DFT results

Compound, Symmetry, Case, Theory, Remark, Result
CuAuO4F2, -, nanosheet, PBE, doubtful, harmonic mean of the directional hole effective masses 2.538 m₀
La2Mg17, "P6_3/mmc, #194", -1% (11-20) biaxial strain, PBE, -, ε_zz (z normal to the (11-20) plane) 0.538 %
BeGeP2, I-42d, -, PBEsol, -, unit-cell parameter a 5.174 Å; c-axis lattice parameter 10.39 Å; D_calc 3.428 g/cm^3; mean nearest-neighbour (NN) spacing 2.204 Å; shortest Ge–neighbor distance in the first coordination shell 2.333 Å; first-shell Ge bond distance (max.) 2.333 Å
GeSiO4, Cmmm, "+2.4% uniaxial strain along [100], other dimensions held", GW (G0W0@PBE), -, computed E_g 4.75 eV
TiWN2, R-3m, at 6 GPa, PET-OMat-S (machine-learned potential), -, atomic volume 9.8 Å³ per atom
NiPdFe, "Imm2, #44", -, PBEsol, -, atomic volume 12.2 Å³ per atom
SnZrN2Cl2, -, "nanosheet, -2% in-plane biaxial strain", PBEsol, -, EA 5.54 eV
Sn4Cu2AuCo, "P3m1, #156", [11-20] axis strained uniaxially by -3%, PBE, -, mean transverse normal strain 1.098 %